DFT results

We ran r2SCAN on an In atom (bonded to 5 O; 3.83 Å from the defect) at interstitial H (charge -1; as H on metal; nearest metals Zn at 1.6 Å, In at 1.9 Å, In at 2.4 Å, In at 3.1 Å and In at 3.2 Å) in amorphous mixed oxide of indium, gallium and zinc in the atomic proportions 4:2:3 (remark: such values missed their lab check, which had only other elements; a learned potential made the glass; usually not the lowest form at this charge; includes a lasting rearrangement of the glass) and found that its quadrupole coupling C_Q of ¹¹⁵In is 123 MHz and its field-gradient asymmetry η is 0.89. When a C–O defect pair (C_{Al}–Oᵢ) in α-aluminium oxide (R-3c) (charge +2, spin 1/2, about C1 symmetry, nucleus: C with 4 O at 1.37 to 1.41 Å, part of the defect, 2.83 Å from the atom with the most spin) is calculated with HSE06, the principal ¹³C hyperfine value (smallest in size) is -1.07 MHz, the principal ¹³C hyperfine value (middle in size) is -3.46 MHz, the principal ¹³C hyperfine value (largest in size) is -4.65 MHz and the core-polarization part of the isotropic ¹³C hyperfine coupling is -0.22 MHz. We ran RPBE on rescaled rev-vdW-DF2 geometries on P in place of one Ru atom in the top plane of the stepped Ru(10-15) surface (remark: the same calculation in rev-vdW-DF2 missed its lab check on pure metals) and found that its substitution energy (P taken from gaseous PH3 minus 3/2 H2, Ru returned to solid Ru) is -2.13 eV and its segregation energy (from the like site 3.9 Å deep, negative if this site is favored) is -2.80 eV. When Pd₂Al₃ (P-3m1) (0.2 atomic percent excess aluminum) is calculated with r²SCAN + transition-state theory with r²SCAN vibrations (remark: this method missed its lab check on diffusion in compounds; a lower path may exist), the Arrhenius activation energy at 300 °C of the net-transport (not tracer) diffusivity of Al (in the basal plane) is 1.43 eV, the log10 of the net-transport (not tracer) diffusivity of Al in cm²/s at 100 °C (in the basal plane) is -21.2, the log10 of the net-transport (not tracer) diffusivity of Al in cm²/s at 300 °C (in the basal plane) is -14.5, the log10 of the net-transport (not tracer) diffusivity of Al in cm²/s at 400 °C (in the basal plane) is -12.6, the prefactor of the net-transport (not tracer) diffusivity of Al (in the basal plane) is 0.01 cm²/s and the activation volume of the net-transport (not tracer) diffusivity of Al (in the basal plane) is -0.53 atomic volumes. When the reaction Y-O + HF → Y-F + H-O of one molecule with one Y-O bond in amorphous Y2O3 (at one 2.19 Å bond picked as typical, with the attacked Y bonded to 6 O, and the leaving O to 4 Y at angles of 107°, 110° and 133° to the bond) is calculated with r²SCAN+rVV10 (remark: a learned potential made the glass; other bonds change too; the molecule falls apart with no barrier; the attacked bond doesn't fully break), the zero-point correction to the reaction energy (from the free gas and the empty glass) is 0.08 eV. When the adsorbate reaction HF* + O* ⟶ OH* + F* on the (110) surface of molybdenum is calculated with RPBE//rev-vdW-DF2 (remark: not checked against measurements), the reaction energy (each species adsorbed separately) is -0.35 eV. We ran rev-vdW-DF2//r²SCAN+rVV10 on the reaction N(g) → N(surface) on N-covered Cu(110) at a coverage of 11.2 N atoms/nm², starting from the clean surface (surface unit cell of 0.72 nm²) (remark: r2SCAN+rVV10 missed its lab check; a rebuilt layer, which a real surface needn't reach) and found that its mean reaction energy (from zero up to this coverage) is -4.43 eV. When AlH₃Cl adsorbed on the (100) facet of RuAl with Al as the terminating layer is calculated with optB88-vdW//rev-vdW-DF2 (remark: the same calculation in rev-vdW-DF2 missed its lab check), the formation energy (against Al(s), HCl(g) and H2(g)) is -3.55 eV. We ran PBE0-D3(BJ)//ωB97X-D3(BJ) on gaseous Hf(NH2)2 (name: diamidohafnium) (remark: not checked against measurements; the spin-orbit correction may lower a closed shell slightly too much) and found that its vertical ionization energy is 6.40 eV and its adiabatic ionization energy is 6.10 eV. When TiCr2 (Fd-3m) (r2SCAN structure) is calculated with r2SCAN, the ballistic conductance per area (across the (001) plane) is 0.557 ×10¹⁵ S/m², the ballistic conductance per area (across the (110) plane) is 0.569 ×10¹⁵ S/m² and the ballistic conductance per area (across the (111) plane) is 0.567 ×10¹⁵ S/m². We ran ωB97M-V//ωB97X-D3(BJ) on gaseous GeMe2(OCH2CF3) (name: dimethyl(2,2,2-trifluoroethoxo)germanium) (remark: not checked against measurements) and found that its adiabatic electron affinity is 1.97 eV. We ran LDA on GaN, layered hexagonal, buckling suppressed by constraint, In dopant on 33.3% of cation sites (on a wurtzite-phase (0001) template at +3% epitaxial strain, single quasirandom Ga₃₂In₁₆N₄₈ supercell) (remark: not checked against measurements) and found that its lattice constant a is 3.366 Å and its lattice constant c is 4.907 Å. When the gas-phase dissociative electron attachment e⁻ + MnBr(CO) → Mn(CO)⁻ + Br is calculated with r²SCAN-D4//ωB97X-D3(BJ) (remark: not checked against measurements), the thermochemical threshold energy at 0 K is 3.50 eV. When a surface Co atom (bonded to H and 7 Si; 0.5 Å below the adsorbate-free surface's top heavy atom) beside reacted SiH4 (split into SiH3 (on Co) and H (on Co and Si)) on bare CoSi₂(111) slab whose topmost trilayer is Si–Co–Si (surface coverage 0.91 nm⁻²) is calculated with PBEsol ΔSCF on r²SCAN+rVV10 geometries (remark: its lab check passed, but had no case like this; its calibration, in a metal, may not carry over; other products may be lower), the core-level Co 2p3/2 binding energy (from the Fermi level, calibrated to one measured line) is 778.49 eV. We ran HSE06 on zirconium digermanide (ZrGe₂) (Cmcm) (structure optimized with r2SCAN, axes chosen so that b > a > c) and found that its ballistic conductance per area (across the (111) plane) is 0.333 ×10¹⁵ S/m². We ran r²SCAN+rVV10 on a zero-bias (short-circuit) FE-ZrO₂(001) (Pca2_1) capacitor with two NiO₂-terminated LaNiO₃(001) contacts (8 cation planes thick, cubic perovskite LaNiO3 strained to fit the film, abrupt single-domain model, polarization counted from cubic fluorite, planes counted from the interface that the polarization points away from) (remark: not checked against measurements; the electrode is strained by up to 5.7%; an electrode reconstructed) and found that its density of states at the Fermi level in cation plane 7 is 0.0018 per eV per cation and its density of states at the Fermi level in cation plane 8 is 0.012 per eV per cation. When N on O's site in amorphous In-Ga-Zn oxide (In:Ga:Zn = 3:1:1) (at an O site originally bonded to Ga at 1.85 Å, Ga at 1.95 Å, In at 2.16 Å) is calculated with HISS (remark: a learned potential made the glass; not checked against measurements, and a related check on crystals missed; a single hole may be bound too weakly; one site in one model), the transition level below conduction band (+1/0) is 0.48 eV, the transition level below conduction band (0/-1) is -0.01 eV, the transition level above valence band (+1/0) is 2.42 eV and the transition level above valence band (0/-1) is 2.90 eV. When a N substitutional on O (N_{O}) in polar orthorhombic zirconium oxide (site 4a, local environment Zr: 3, O: 1, mean bond length at the site 2.23 Å) is calculated with DD-RSH-CAM (remark: an unsure finite-size correction; the carriers may be the host's own; a charge may not be stable; this method missed its lab check), the transition level above valence band (+5/+4) is 0.92 eV and the transition level below conduction band (+5/+4) is 5.55 eV. When the reaction Ni* + PEt3(g) → Ni(PEt3)* at the added Ni atom (originally bonded to 4 Cl) on NiCl₂(10-14) carrying one additional NiCl₂ formula unit (surface unit cell of 1.44 nm²) is calculated with ωB97M-V//r²SCAN+rVV10 (remark: not checked against measurements; another spin state is close in energy), the reaction energy of the ligand's uptake is -2.44 eV. When an O atom (neighbours Ga at 1.82 Å (which has 4 O), Ga at 1.88 Å (4 O), In at 2.22 Å (6 O); 1.54 Å from the defect) at an O vacancy holding one H (charge +1; as H on metal; the missing O was bonded to 2 Ga and 1 Zn; nearest metals Ga at 1.8 Å, Ga at 2.0 Å, Zn at 2.7 Å, Zn at 2.9 Å and Zn at 3.2 Å) in a-InGaZnO₄ (cooling rate 3 K/ps) is calculated with r2SCAN (remark: not checked against measurements; a learned potential made the glass; without the cell's charged background, about 0.2 eV higher per unit of positive charge; with the core hole its sign may differ), the initial-state O 1s binding-energy shift (relative to its element's mean in the defect-free film) is 0.51 eV and the initial-state O 1s binding-energy shift (relative to the same atom without the defect) is 1.23 eV. We ran r²SCAN-D4//ωB97X-D3(BJ) on the gas-phase formation of SiCl(OCH₃)₃ and SiH₂ClOCH₃ from Si(OCH₃)₄ and SiH₂Cl₂ via ligand exchange (remark: not checked against measurements; part of the path wasn't followed, so the barrier may be higher) and found that its activation enthalpy at 298 K (from separated reactants, singlet path) is 84.1 kJ/mol. We ran r²SCAN with HSE06 band edges on a Si substitutional on O (Si_{O}) in wurtzite zinc(II) oxide (remark: an unsure finite-size correction; the host's gap may be too narrow) and found that its transition level above valence band (+4/+2) is 1.65 eV and its transition level below conduction band (+4/+2) is 0.90 eV. We ran r²SCAN+rVV10 on a freestanding (001)-oriented HfO₂ thin film 6 cation layers thick, cut from the ferroelectric orthorhombic Pca2_1 phase (polarization along the c axis, (1×2) surface cell, 1 O²⁻ added to the positive side and 1 removed from the negative side per 52 Å²) (remark: not checked against measurements) and found that its spacing between cation layers 1 and 2 (counted from the polarization's positive face) is 2.552 Å, its spacing between cation layers 2 and 3 (counted from the polarization's positive face) is 2.482 Å, its spacing between cation layers 3 and 4 (counted from the polarization's positive face) is 2.493 Å, its spacing between cation layers 4 and 5 (counted from the polarization's positive face) is 2.526 Å and its spacing between cation layers 5 and 6 (counted from the polarization's positive face) is 2.698 Å. We ran r²SCAN+rVV10 on the reaction Si-O + H2O → Si-OH + H-O of one molecule with one Si-O bond in ZrSiO₄ in the amorphous state (at one 1.67 Å bond picked for a low transition state, with the attacked Si bonded to 4 O, and the leaving O to 1 Si and 2 Zr at angles of 98° and 105° to the bond, at the transition state) (remark: a learned potential made the glass) and found that its distance from the attacked Si to the leaving O is 2.63 Å, its distance from the attacked Si to the molecule's O is 1.76 Å, its distance from the molecule's O to the transferred H is 1.00 Å and its distance from the leaving O to the transferred H is 1.72 Å.